Calculated properties

At the DFT (r2SCAN) level, NaCuTiO$_3$ (sodium copper titanium oxide) (Pnma) shows a mean atomic volume of 12.3 A^3/atom.